DFT results

With r2SCAN+D3(BJ)-ATM, we obtain for a phosphorus substitutional on selenium in a sheet of MoSSe (on 1 of 12 sublattice sites) a net spin magnetization integrated over the cell of 1 μ_B and a maximum site-projected spin moment of 0.251 μ_B.